First-principles data

At the r²SCAN level, Ir4Ag4O13 (F-43m) shows a modulus of rigidity (G) of 78 GPa and an elastic modulus (E) of 200 GPa.

At the r²SCAN level, Be2Zr2Sb (R-3m) shows a modulus of rigidity (G) of 56 GPa and an elastic modulus (E) of 145 GPa.

According to r²SCAN, MoHg3Te2 (P-6m2) has a modulus of rigidity (G) of 12 GPa and an elastic modulus (E) of 30 GPa.

According to r2SCAN+rVV10, SnLa2Pb4Te9 (C2/m) has a modulus of rigidity (G) of 13 GPa and an elastic modulus (E) of 34 GPa.

According to r²SCAN, Zn2Ta2N (P-3m1) has a modulus of rigidity (G) of 85 GPa and an elastic modulus (E) of 221 GPa.

At the r²SCAN level, Ti2PSe2 (P-3m1) shows a modulus of rigidity (G) of 22 GPa and an elastic modulus (E) of 56 GPa.

According to r²SCAN, La11Cr4ThN20 (C2) has a modulus of rigidity (G) of 74 GPa and an elastic modulus (E) of 187 GPa.

According to r²SCAN, WV (Cmmm) has a modulus of rigidity (G) of 68 GPa and an elastic modulus (E) of 188 GPa.